Relaxed structures from a DFT study of one impact of a neutral 25 eV Ar atom on Si0.5Ge0.5(100)-(2×1), with one H on each dimer atom; incident along the normal, on a line that passes 0.67 Å from H 1.4 Å above the top and 1.18 Å from Ge at the top

They can include metastable forms, forms that only their symmetry keeps from distorting, and reference structures, such as a clean host or a free molecule. Many lattices were held, and may come from another functional. Learned potentials proposed many of the starting structures, and made any amorphous part.

A slab (56 Ge, 48 H and 56 Si atoms), relaxed in r2SCAN with the first 64 atoms held:
160
Lattice="11.0667 11.0667 0 -11.0667 11.0667 0 0 0 24.6" pbc="T T F"
H -0.809 1.954 2.036
H 0.807 3.582 2.037
H -3.584 4.721 2.046
H 1.93 4.685 2.029
H -1.934 6.326 2.044
H 3.584 6.371 2
H -6.343 7.488 2.036
H -0.83 7.505 2.044
H 4.724 7.489 2.036
H -4.725 9.119 2.042
H 0.831 9.102 2.049
H 6.342 9.119 2.042
H -9.139 10.234 2.017
H -3.599 10.225 2.018
H 1.928 10.234 2.017
H 7.467 10.225 2.018
H -7.469 11.909 2.015
H -1.946 11.907 2.006
H 3.598 11.909 2.015
H 9.121 11.907 2.006
H -6.363 12.983 2.021
H -0.809 13.021 2.036
H 4.704 12.983 2.021
H 0.807 14.649 2.037
H -4.695 14.666 2.017
H 6.372 14.666 2.017
H -3.584 15.788 2.046
H 1.93 15.752 2.029
H -1.934 17.393 2.044
H 3.584 17.437 2
H -0.83 18.571 2.044
H 0.831 20.168 2.049
Si 0 2.767 2.959
Si -2.767 5.533 2.959
Ge 2.767 5.533 2.959
Si -5.533 8.3 2.959
Si 0 8.3 2.959
Si 5.533 8.3 2.959
Ge -8.3 11.067 2.959
Ge -2.767 11.067 2.959
Ge 2.767 11.067 2.959
Ge 8.3 11.067 2.959
Ge -5.533 13.833 2.959
Si 0 13.833 2.959
Ge 5.533 13.833 2.959
Si -2.767 16.6 2.959
Ge 2.767 16.6 2.959
Si 0 19.367 2.959
Si 1.383 1.383 4.343
Ge -1.383 4.15 4.343
Si 4.15 4.15 4.343
Si -4.15 6.917 4.343
Si 1.383 6.917 4.343
Si 6.917 6.917 4.343
Ge -6.917 9.683 4.343
Ge -1.383 9.683 4.343
Ge 4.15 9.683 4.343
Ge 9.683 9.683 4.343
Ge -4.15 12.45 4.343
Si 1.383 12.45 4.343
Ge 6.917 12.45 4.343
Ge -1.383 15.217 4.343
Si 4.15 15.217 4.343
Si 1.383 17.983 4.343
Si 2.725 2.806 5.674
Ge -5.532 5.533 5.717
Si 0.05 5.514 5.703
Ge 5.535 5.533 5.717
Si -2.808 8.302 5.687
Ge 2.753 8.279 5.742
Si 8.259 8.302 5.687
Si -5.518 11.048 5.715
Si 5.549 11.048 5.715
Si 2.725 13.872 5.674
Si 0.05 16.58 5.703
Ge 2.753 19.346 5.742
Ge -0.001 0.044 5.763
Ge -2.736 2.741 5.789
Ge -0.001 11.111 5.763
Ge -2.736 13.808 5.789
Ge -1.402 6.899 6.987
Ge -6.949 12.45 6.986
Ge 4.118 12.45 6.986
Ge -1.402 17.966 6.987
Si 1.367 4.127 7.136
Si -4.132 4.164 7.06
Si -9.671 9.703 7.056
Si 1.395 9.703 7.056
Si -4.132 15.23 7.06
Si 1.367 15.194 7.136
Si -1.351 1.399 7.232
Ge -6.905 6.919 7.224
Ge 4.161 6.919 7.224
Ge -4.16 9.668 7.169
Ge 6.907 9.668 7.169
Si -1.351 12.466 7.232
Si -2.787 5.543 8.357
Ge -0.013 8.324 8.361
Si -8.299 11.057 8.357
Si 2.768 11.057 8.357
Ge -5.53 13.841 8.362
Ge 5.536 13.841 8.362
Si -2.787 16.609 8.357
Ge -0.013 19.391 8.361
Si 0.035 2.763 8.582
Ge 2.73 5.492 8.616
Si -5.529 8.305 8.646
Si 5.537 8.305 8.646
Ge -2.727 11.058 8.641
Ge 8.34 11.058 8.641
Si 0.035 13.83 8.582
Ge 2.73 16.559 8.616
Si -4.076 6.838 9.846
Si -6.986 9.777 9.839
Si 4.08 9.777 9.839
Si -9.608 12.351 9.823
Si 1.459 12.351 9.823
Si -4.076 17.904 9.846
Ge -1.435 4.239 9.854
Ge 1.286 6.987 9.926
Si -1.284 9.608 9.913
Ge -4.239 12.503 9.935
Ge 6.828 12.503 9.935
Ge -6.84 15.144 9.949
Ge 4.227 15.144 9.949
Ge -1.435 15.306 9.854
Ge 1.286 18.054 9.926
Si -1.284 20.675 9.913
Si -5.003 5.077 11.11
Si -0.54 6.051 11.131
Ge -2.268 7.785 11.118
Ge -8.804 8.876 11.121
Ge 2.263 8.876 11.121
Si -10.559 10.591 11.069
Si 0.508 10.591 11.069
Si -6.071 11.524 11.108
Si 4.996 11.524 11.108
Ge -7.807 13.245 11.142
Ge 3.26 13.245 11.142
Si -5.003 16.143 11.11
Si -0.54 17.117 11.131
Ge -2.268 18.852 11.118
Ge -3.292 3.323 11.157
Ge -3.292 14.39 11.157
H -5.346 5.488 12.506
H -0.202 5.654 12.531
H -10.902 11.002 12.465
H 0.165 11.002 12.465
H -5.723 11.11 12.501
H 5.344 11.11 12.501
H -5.346 16.555 12.506
H -0.202 16.721 12.531
H -2.881 2.982 12.604
H -2.693 8.154 12.552
H -8.403 8.534 12.57
H 2.663 8.534 12.57
H -8.236 13.589 12.582
H 2.83 13.589 12.582
H -2.881 14.049 12.604
H -2.693 19.221 12.552

A slab after an impact (1 Ar, 56 Ge, 47 H and 56 Si atoms, net moment 1 μB), relaxed in r2SCAN with the first 64 atoms held:
160
Lattice="11.0667 11.0667 0 -11.0667 11.0667 0 0 0 24.6" pbc="T T F"
H -0.809 1.954 2.036
H 0.807 3.582 2.037
H -3.584 4.721 2.046
H 1.93 4.685 2.029
H -1.934 6.326 2.044
H 3.584 6.371 2
H -6.343 7.488 2.036
H -0.83 7.505 2.044
H 4.724 7.489 2.036
H -4.725 9.119 2.042
H 0.831 9.102 2.049
H 6.342 9.119 2.042
H -9.139 10.234 2.017
H -3.599 10.225 2.018
H 1.928 10.234 2.017
H 7.467 10.225 2.018
H -7.469 11.909 2.015
H -1.946 11.907 2.006
H 3.598 11.909 2.015
H 9.121 11.907 2.006
H -6.363 12.983 2.021
H -0.809 13.021 2.036
H 4.704 12.983 2.021
H 0.807 14.649 2.037
H -4.695 14.666 2.017
H 6.372 14.666 2.017
H -3.584 15.788 2.046
H 1.93 15.752 2.029
H -1.934 17.393 2.044
H 3.584 17.437 2
H -0.83 18.571 2.044
H 0.831 20.168 2.049
Si 0 2.767 2.959
Si -2.767 5.533 2.959
Ge 2.767 5.533 2.959
Si -5.533 8.3 2.959
Si 0 8.3 2.959
Si 5.533 8.3 2.959
Ge -8.3 11.067 2.959
Ge -2.767 11.067 2.959
Ge 2.767 11.067 2.959
Ge 8.3 11.067 2.959
Ge -5.533 13.833 2.959
Si 0 13.833 2.959
Ge 5.533 13.833 2.959
Si -2.767 16.6 2.959
Ge 2.767 16.6 2.959
Si 0 19.367 2.959
Si 1.383 1.383 4.343
Ge -1.383 4.15 4.343
Si 4.15 4.15 4.343
Si -4.15 6.917 4.343
Si 1.383 6.917 4.343
Si 6.917 6.917 4.343
Ge -6.917 9.683 4.343
Ge -1.383 9.683 4.343
Ge 4.15 9.683 4.343
Ge 9.683 9.683 4.343
Ge -4.15 12.45 4.343
Si 1.383 12.45 4.343
Ge 6.917 12.45 4.343
Ge -1.383 15.217 4.343
Si 4.15 15.217 4.343
Si 1.383 17.983 4.343
Si 2.728 2.803 5.669
Ge -5.532 5.532 5.718
Si 0.05 5.513 5.7
Ge 5.518 5.549 5.722
Si -2.802 8.299 5.702
Ge 2.777 8.256 5.728
Si 8.262 8.299 5.683
Si -5.522 11.049 5.715
Ge -0.021 11.129 5.74
Si 5.545 11.052 5.713
Si 2.725 13.867 5.689
Si 0.049 16.583 5.704
Ge 2.76 19.339 5.748
Ge 0.007 0.035 5.756
Ge -2.737 2.74 5.784
Ge -2.81 13.882 5.753
Ge -1.402 6.88 7.003
Ge 4.129 12.449 7.008
Ge -6.95 12.451 6.988
Ge -1.4 17.966 6.991
Si 1.366 4.124 7.123
Si -4.134 4.158 7.056
Si 1.447 9.649 7.063
Si -9.667 9.694 7.055
Si 1.379 15.219 7.149
Si -4.167 15.264 7.078
Si -1.347 1.391 7.205
Ge -6.904 6.906 7.24
Ge 4.157 6.918 7.236
Ge -4.197 9.643 7.175
Ge 6.908 9.667 7.152
Si -1.471 12.585 7.19
Si -2.785 5.523 8.353
Si -8.298 11.052 8.351
Si 2.848 11.063 8.448
Ge 5.548 13.84 8.364
Ge -5.544 13.852 8.379
Si -2.8 16.624 8.37
Ge -0.003 19.381 8.363
Si 0.034 2.75 8.548
Ge -0.025 8.232 8.456
Ge 2.725 5.474 8.617
Si 5.552 8.306 8.641
Ge 8.355 11.053 8.605
Si 0.054 13.925 8.639
Ge 2.739 16.552 8.649
Si -5.536 8.289 8.666
Ge -2.845 11.033 8.697
Ar -0.034 11.104 8.656
Ge -1.429 4.205 9.828
Si -4.066 6.811 9.848
Si -6.997 9.776 9.847
Si -9.621 12.35 9.795
Si -4.082 17.918 9.847
Si 4.141 9.753 9.89
Ge 6.863 12.494 9.904
Ge -1.445 15.343 9.884
Ge 1.285 18.052 9.948
Si -1.286 20.678 9.889
Ge 1.31 6.919 9.989
Ge -4.295 12.504 9.983
Ge -6.855 15.148 9.96
Ge 4.261 15.137 9.966
Si 1.616 12.422 10.096
Si -1.352 9.483 10.16
Si -10.571 10.599 11.045
Ge -3.278 3.303 11.144
Si -4.979 5.063 11.101
Ge -8.818 8.885 11.124
Si -6.136 11.536 11.137
Si 5.109 11.487 11.147
Ge -7.859 13.263 11.14
Si -5.023 16.164 11.107
Ge -2.282 18.885 11.116
Si -0.514 5.947 11.173
Ge 2.331 8.805 11.166
Ge -3.308 14.399 11.179
Si -0.561 17.159 11.154
Ge -2.301 7.62 11.257
Si 0.576 10.529 11.331
Ge 3.453 13.28 11.314
H -10.92 11.023 12.434
H -5.316 5.473 12.497
H -0.181 5.472 12.549
H -5.797 11.123 12.53
H 5.544 11.065 12.512
H -5.375 16.597 12.49
H -2.724 19.28 12.536
H -2.857 2.953 12.584
H 2.795 8.404 12.58
H -8.42 8.563 12.577
H -8.316 13.611 12.568
H -0.227 16.767 12.555
H -2.781 7.858 12.699
H 0.362 10.784 12.789
H 3.16 13.669 12.772
